DFT results

ZrBeB6 [Fm-3m, No. 225]
functional: DFT-PBE
net moment: 0.00 μB/atom

CdSnSBr2 [Cmcm, No. 63]
functional: r2SCAN+rVV10
net moment: 0.00 μB/atom

Ni2P [P-62m]
functional: DFT-r2SCAN
net moment: 0.00 μB/atom

Ba5Sb2O9Cl2 [R-3m]
functional: DFT-r2SCAN
net moment: 0.00 μB/atom

BaRh2Ge2 [I4/mmm, No. 139]
functional: DFT-r2SCAN
net moment: 0.00 μB/atom

OsO2F [Cc]
functional: r2SCAN+rVV10
net moment: 0.00 μB/atom

Fe2S3 [Imm2]
functional: DFT-r2SCAN
net moment: 0.00 μB/atom

LiNbO3-type lithium tantalate
functional: DFT-HSE06
net moment: 0.00 μB/atom

Rb2PtAs2 [P2_1/c, No. 14]
functional: DFT-r2SCAN
net moment: 0.00 μB/atom

BiP6F3 [P-1, No. 2]
functional: r2SCAN+rVV10
net moment: 0.00 μB/atom

InAlTeO6 [P42nm]
functional: DFT-r2SCAN
net moment: 0.00 μB/atom

KCu3Te3 [Cmcm, No. 63]
functional: r2SCAN+rVV10
net moment: 0.00 μB/atom

inverse spinel cadmium indate [Imma, No. 74]
functional: DFT-r2SCAN
net moment: 0.00 μB/atom

U5IrTe3 [P6_3/mcm, No. 193]
functional: DFT-PBE
net moment: 0.80 μB/atom

CoFeTe2 [P-3m1, No. 164]
functional: r2SCAN+rVV10
net moment: 0.00 μB/atom

Li2EuYbH6 [P4/mmm, No. 123]
functional: DFT-r2SCAN
net moment: 0.70 μB/atom

C15 ScAl2 [Fd-3m]
functional: DFT-r2SCAN
net moment: 0.00 μB/atom

LaAsTe [Pnma]
functional: r2SCAN+rVV10
net moment: 0.00 μB/atom

NaVW2O8 [P2, No. 3]
functional: r2SCAN+U
net moment: 0.00 μB/atom

NaCoN [P4/nmm, No. 129]
functional: DFT-r2SCAN
net moment: 0.00 μB/atom

TiO(OH) [Pmn2_1, No. 31]
functional: r2SCAN+U
net moment: 0.00 μB/atom

Ba2HfSnO6 [R-3m, No. 166]
functional: DFT-r2SCAN
net moment: 0.00 μB/atom

Li2CoMnO4 [P1, No. 1]
functional: r2SCAN+U
net moment: 0.38 μB/atom

Cs2CaVF6 [Fm-3m, No. 225]
functional: r2SCAN+U
remark: the magnetic order is undecided
net moment: 0.00 μB/atom